Ir₃CaGe₂ [P6/mmm, No. 191] by r2SCAN meta-GGA -> states at the Fermi level 0.40 per eV per atom
LuPt2Si2 [I4/mmm] by r2SCAN meta-GGA -> states at the Fermi level 0.52 per eV per atom
La2Pt4AuSn3 [P-4m2] by r2SCAN meta-GGA -> states at the Fermi level 0.49 per eV per atom
Y₈P₃Te₃S [R3̄m, No. 166] by r²SCAN+rVV10 -> states at the Fermi level 0.39 per eV per atom
Pd₂ScBa [P4/mmm, No. 123] by r2SCAN meta-GGA -> states at the Fermi level 0.46 per eV per atom
LaAgGa3 [I-4m2] by r2SCAN meta-GGA -> states at the Fermi level 0.27 per eV per atom
Cu₂Pd₈Sc [C2/m, No. 12] by r2SCAN meta-GGA -> states at the Fermi level 0.61 per eV per atom
CuVNb [P2₁/m, No. 11] by r2SCAN meta-GGA -> states at the Fermi level 0.79 per eV per atom
NpC [R-3m] by r2SCAN meta-GGA -> states at the Fermi level 0.67 per eV per atom
Mg3PdAu2Ga3 [P-62m] by r2SCAN meta-GGA -> states at the Fermi level 0.34 per eV per atom
LaPdCuGa2 [P4/nmm] by r2SCAN meta-GGA -> states at the Fermi level 0.66 per eV per atom
La₁₀Ge₃Se₇ [C2/m, No. 12] by r²SCAN+rVV10 -> states at the Fermi level 0.38 per eV per atom
Y₆GeTe₃S₂ [C2/m, No. 12] by r²SCAN+rVV10 -> states at the Fermi level 0.38 per eV per atom
CuS₂ [R3̄m, No. 166] by r2SCAN meta-GGA -> states at the Fermi level 0.43 per eV per atom
BiAg₂Mg [P4/mmm, No. 123] by r2SCAN meta-GGA -> states at the Fermi level 0.21 per eV per atom
Zn₃MgCa₄ [R3̄m, No. 166] by r2SCAN meta-GGA -> states at the Fermi level 0.69 per eV per atom
Pt₄TiCa₂Si₃ [P4̄m2, No. 115] by r2SCAN meta-GGA -> states at the Fermi level 0.65 per eV per atom
IrRh₃Ca₂Ge₄ [P4̄m2, No. 115] by r2SCAN meta-GGA -> states at the Fermi level 0.27 per eV per atom
Sn₂In₃AgCa₃ [P6̄2m, No. 189] by r2SCAN meta-GGA -> states at the Fermi level 0.21 per eV per atom
Mg₅Ca₇Ba [Imm2, No. 44] by r2SCAN meta-GGA -> states at the Fermi level 0.92 per eV per atom
SnPd₉Hf₂ [P4/mmm, No. 123] by r2SCAN meta-GGA -> states at the Fermi level 0.16 per eV per atom
Sc6SiS4 [Cmcm] by r2SCAN meta-GGA -> states at the Fermi level 0.55 per eV per atom
Sn₂₃Co₆Ho₇ [P3̄m1, No. 164] by r2SCAN meta-GGA -> states at the Fermi level 0.26 per eV per atom
BaZnSi [P63/mmc] by r2SCAN meta-GGA -> states at the Fermi level 0.22 per eV per atom